Simulation summary

Compound & Symmetry & Case & Functional & Remark & Result \\
\hline
Sc3AsTe3 & P21/m & Se substituting for As, 1 in 4 & BEEF-vdW & - & DOS within ~0.4 eV of E_F 0.245 states/eV per atom \\
Ga3Pt4Ba2Sb & #21 & silver replacing platinum (site 1 of 3), site fraction 1/12 & r²SCAN & - & DOS within ~0.4 eV of E_F 0.382 states/eV per atom \\
VTi2ZrN4 & #22 & neutral antisite titanium on the vanadium sublattice, supercell size: 32 atoms & GGA-PBEsol & - & DOS within ~0.4 eV of E_F 0.491 states/eV per atom; spin polarization near E_F -0.88 %; net spin magnetic moment per cell 0.144 μ_B; maximum spin magnetic moment on a single atom 0.713 μ_B \\
Fe3Mg2P & #166 & ruthenium replacing iron, site fraction 1/12 & r²SCAN & not the ground state & DOS within ~0.4 eV of E_F 0.599 states/eV per atom; spin polarization near E_F -39.53 %; net spin magnetic moment per cell 23.16 μ_B; maximum spin magnetic moment on a single atom 2.357 μ_B \\
BiSc4Te3 & #139 & - & r²SCAN & - & DOS within ~0.4 eV of E_F 0.718 states/eV per atom \\
Ba2SrAu & P4/mmm & Cs substituting for Ba, 1 in 16 & r2SCAN-L & - & DOS within ~0.4 eV of E_F 1.073 states/eV per atom \\
ordered Ta0.375Nb0.625 & #123 & neutral tantalum vacancy (site 2 of 2), supercell size: 32 atoms & r²SCAN & - & DOS within ~0.4 eV of E_F 1.316 states/eV per atom \\
In3Pd2 & #164 & molybdenum replacing indium (11-fold site), site fraction 1/18 & vdW-DF & - & DOS within ~0.4 eV of E_F 0.393 states/eV per atom; spin polarization near E_F 3.53 %; net spin magnetic moment per cell 1.844 μ_B; maximum spin magnetic moment on a single atom 1.874 μ_B \\